Computed values

## α-cristobalite SiO₂(101) surface with 4.9 single silanol groups per nm², band of the O-H stretch of weakly hydrogen-bonded OH bonded to Si (the lower in wavenumber of 2 such; one mode per cell) at the reacting site after the step O-H* + MoOCl4 → O-MoOCl3* + HCl, 1.6 nm² cell
r2SCAN+rVV10 results
remark: not checked against measurements; the product may have lower forms
infrared band strength per cell for out-of-plane polarisation: 130 km/mol

## epitaxial Re strained to the in-plane lattice of Fe(100), 1 monolayer
r2SCAN+rVV10 results
workfunction: 4.88 eV
minimum first-layer–substrate Fe distance: 2.47 angstrom
mean Bader charge per first-layer atom: -0.20 e
unsigned Hirshfeld spin moment per atom in the outermost layer: 0.06 μ_B
top-layer d-band centroid relative to the Fermi energy: -0.85 eV

## InGaZnO₄ (amorphous, low density, 5.24 g/cm³), In atom (bonded to 5 O at 2.07 to 2.26 Å), defect-free, quenched sample 6
r2SCAN with semicore states results
remark: such values missed their lab check, which had only other elements; a learned potential made the glass
C_Q(¹¹⁵In): 107 MHz

## bare (110) face of RuAl, surface Ru atom (bonded to 6 Al and 4 Ru, and to Si and Cl of the adsorbate; 0.2 Å above the adsorbate-free surface's top heavy atom; one of 2 alike) beside reacted SiMeCl3 (split into CH3Si (on Al and Ru) and 3 × Cl (on Al and Ru)), coverage 1.00 per nm²
PBEsol ΔSCF on r2SCAN+rVV10 geometries results
remark: its lab check passed, but had no case like this; other products may be lower
Ru 3d5/2 binding energy shift relative to the substrate peak: 0.41 eV

## reaction 3 Mo(CO)6(g) + 2 SiH2Cl2(g) → Mo3Si(s) + SiCl4(g) + 18 CO(g) + 2 H2(g)
ωB97M(2) with measured sublimation enthalpies and rev-vdW-DF2's formation energy of the solid results
remark: the same calculation in ωB97M-V missed its lab check
298 K reaction enthalpy: 7.70 eV

## gas-phase reaction Al(CH2CHCH2)I2 → AlHI2 + CH2CCH2
ωB97M-V//PBE0-D3(BJ) results
remark: not checked against measurements
molar reaction enthalpy at 298 K: 169.3 kJ/mol

## diamond cubic Si (Fd-3m), Bi on Si's site next to interstitial H, charge 0, C3v symmetry, atom: the defect's H, with 1 Si as neighbours
r2SCAN meta-GGA results
on-site force constant along the stiffest axis (all other atoms fixed): 12.1 eV/Å²
intermediate principal value of the onsite force-constant tensor Φii (all other atoms clamped): 2.34 eV/Å²
smallest eigenvalue of the on-site force-constant matrix with all other atoms held fixed: 2.32 eV/Å²
ΔZPE (H − D, harmonic approximation): 61 meV

## C-type yttrium(III) oxide, carbon substituting for oxygen
G₀W₀@r2SCAN + r2SCAN relaxation energies results
remark: the host's gap may be too narrow; not converged with the cell's size; not checked against measurements
(2-/-) thermodynamic transition level above the valence band edge: 4.50 eV

## (2,4-dimethylpentadienyl)(ethylcyclopentadienyl)ruthenium adsorbed on β-Si3N4(0001) with 6.0 F and 6.0 NH per nm², coverage 0.67 per nm², intact
r2SCAN+rVV10 results
remark: not checked against measurements
electronic adsorption energy ΔE_ads, exothermic negative: -0.67 eV

## loss of one H atom from adsorbed CHC to the Ru(10-15) surface, leaving C2* and H*
harmonic transition-state theory on optB88-vdW//rev-vdW-DF2 results
remark: the same calculation in rev-vdW-DF2 missed its lab check on barriers
log10(kf/s⁻¹) at 200 °C: 5.8
log10(kf/s⁻¹) at 300 °C: 7.1
log10(kf/s⁻¹) at 400 °C: 8.1
base-10 logarithm of the per-site reverse rate constant in s⁻¹ at 300 °C and unit coverages: 6.3

## the aqueous cleavage of the Si-C bond of SiF3-CH2SiH3 (a cluster model of SiC or SiCO) by water, 3 further explicit waters, in pure water, associative path
LC-ωPBE-D3(BJ)/SMD//B3LYP-D4 results
remark: this method missed its lab check
ΔG‡ at 25 °C (maximum rise in G from the reactants or any prior minimum): 147.8 kJ/mol
lg(k/s⁻¹) per bond from Eyring theory in pure H2O at 25 °C: -13.1

## amorphous In-Ga-Zn oxide (In:Ga:Zn = 4:2:3), O atom (bonded to 3 In and 1 Ga; 2.97 Å from the defect) at interstitial H (charge -1; as H on metal; nearest metals In at 1.7 Å, In at 2.4 Å, In at 3.1 Å, Zn at 3.3 Å and Zn at 3.6 Å)
r2SCAN meta-GGA results
remark: not checked against measurements; a learned potential made the glass; usually not the lowest form at this charge; without the cell's charged background, about 0.2 eV higher per unit of positive charge; with the core hole its sign may differ
initial-state O 1s core-level binding energy shift relative to the O average in the defect-free film: -0.01 eV
initial-state ΔBE(O 1s) vs. the same atom without the defect: -0.27 eV